rev-vdW-DF2 on r2SCAN+rVV10 geometries predicts that the reaction Si-Si + H2 → Si-H + H-Si of one molecule with one Si-Si bond in silicon-rich hydrogenated amorphous silicon nitride (SiN:H) with 13% H (modelled as Si52N56H16) (at one 2.43 Å bond picked as typical, with the attacked Si bonded to 1 H, 2 N and 1 Si, and the leaving Si to 3 N and 1 Si at angles of 91°, 98° and 145° to the bond) (remark: the same calculation in r2SCAN+rVV10 missed its lab check on reaction energies; the glass is a bond-switching model) has a ΔrE relative to the infinitely separated molecule and glass, negative if exoergic of 0.27 eV. r2SCAN+rVV10//rev-vdW-DF2 gives the reaction Ti(CH3CH(CH3)O)2* → Ti(CH3CH(CH3)O)* + CH3CH(CH3)O* on Si/Ti-terminated C54-TiSi2(131) (axes a < b < c) (remark: this method puts whole depositions too far uphill) a reaction energy relative to isolated adsorbed species, without coadsorbate interactions of 1.11 eV. rev-vdW-DF2 gives the decomposition step of surface-bound cyclic CCH2CH2CHCHCH2CH2CH to cyclic CCH2CH2CHCHCH2CHCH plus adsorbed H on Rh(100) (remark: not checked against measurements) a reaction energy relative to isolated adsorbed species, without coadsorbate interactions of -0.59 eV. RPBE//rev-vdW-DF2 predicts that the reaction CN* → C* + N* on Co/Si-terminated CoSi2(110) (remark: not checked against measurements) has a reaction energy relative to isolated adsorbed species, without coadsorbate interactions of 0.41 eV. HSE06-D3(BJ)//r2SCAN+rVV10 gives the reaction H* + H* → H2(g) (recombinative desorption) at two top atoms that face each other across a trough (Ga-H and P-H) on otherwise adsorbate-free GaP(110) (calculated in a cell of 1.25 square nanometers) (remark: not checked against measurements; a state may be no true minimum) an energy change to the adsorbed products, before desorption of 0.02 eV and a desorption energy of the gas-phase product of 0.12 eV. HSE06-D3(BJ)//r2SCAN+rVV10 gives the etch step (*N)2(*NH)SiF + H2O(g) → (*N)2SiF(OH)···*NH2 (H2O adding across the Si-N back bond (to *NH)) on a-Si3N4 with 4.3 NH2/nm² and 4.3 NH/nm² (reacting Si (pre-reaction bonds Si–F 1.61, Si–N 1.70/1.78/1.82 Å), 1.16 nm² slab cell) (remark: not checked against measurements; its edge-sharing tetrahedra may be unusually reactive; one patch of a glass that a learned potential made; one site of one small amorphous model; other bonds change too; the surface is metastable, as it has a lower form) an E(product) − E(separated reactants) of -2.35 eV. RPBE//rev-vdW-DF2 predicts that CHCCHCC* → CCCHCC* + H* on O-precovered Al/Co-terminated CoAl(110) (4.4 O/nm²) (0.91 nm² of surface per periodic cell) (remark: not checked against measurements; the layer rearranges into a lower form than its reference) has a reaction energy relative to isolated adsorbed species, without coadsorbate interactions of -0.12 eV. optB88-vdW//rev-vdW-DF2 predicts that the reaction BF* → B* + F* on Pt(111) (remark: not checked against measurements) has a reaction energy relative to isolated adsorbed species, without coadsorbate interactions of 2.74 eV.